DFT results

Crystal & System & Method & Remark & Result \\
\hline
splitting of surface-bound AlBr into adsorbed aluminum and bromine atoms on Mo(321) & - & r2SCAN+rVV10//rev-vdW-DF2 & this method puts whole depositions too far uphill & reaction energy for separately adsorbed reactants and products -0.44 eV \\
splitting of surface-bound AlF into adsorbed aluminum and fluorine atoms on Ir(111) & - & RPBE//rev-vdW-DF2 & this method puts whole depositions too far uphill & reaction energy for separately adsorbed reactants and products 2.55 eV \\
cleavage of SiCl$_{2}$N(CH$_{3}$)$_{2}$* into N(CH$_{3}$)$_{2}$* and SiCl$_{2}$* on MnP-type RhSi(011) terminated by Si (axis convention b < a < c) & - & optB88-vdW//rev-vdW-DF2 & not checked against measurements & reaction energy for separately adsorbed reactants and products 0.23 eV \\
the reaction Al(CH3CH(CH2)CH3)2* + IrF6* → Al(CH3CH(CH2)CH3)2F* + IrF5* on Al/Ir-terminated IrAl(110) & - & rev-vdW-DF2 & this method puts whole depositions too far uphill; the surface itself rearranges; a bond is so stretched that an adsorbate may be little more than its pieces & reaction energy for separately adsorbed reactants and products -2.92 eV \\
bare (0001) face of ruthenium & reaction Zr(NMe2)4 → C8H23N4Zr* + H* (by C-H scission; Zr(NMe2)4 = tetrakis(dimethylamido)zirconium), simulation cell cross-section 1.01 nm² & rev-vdW-DF2//r2SCAN+rVV10 & not checked against measurements & reaction energy before product desorption, relative to the separated reactants -3.81 eV \\
conversion of adsorbed MoO$_{2}$Br$_{2}$ and adsorbed SiCl$_{3}$ into adsorbed MoO$_{2}$Br and adsorbed SiBrCl$_{3}$ on Si-terminated tetragonal MoSi$_{2}$(112) & - & rev-vdW-DF2 & this method puts whole depositions too far uphill; the surface itself rearranges & reaction energy for separately adsorbed reactants and products 0.46 eV \\
a-Si$_{3}$N$_{4}$ slab terminated by NH$_{2}$ (4.3 nm⁻²) and NH (4.3 nm⁻²) & reaction N-H* + SiMe3Cl → N-SiMe3* + HCl (SiMe3Cl = chlorotrimethylsilane), simulation cell cross-section 1.16 nm² & HSE06-D3(BJ)//r2SCAN+rVV10 & not checked against measurements; its edge-sharing tetrahedra may be unusually reactive; one patch of a glass that a learned potential made; the slab has a lower form & ΔE, separated reactants → separated products -0.01 eV \\
reaction HCl* + O* → OH* + Cl* on Si-terminated C54-TiSi2(111) & - & rev-vdW-DF2 & not checked against measurements & reaction energy for separately adsorbed reactants and products -0.53 eV \\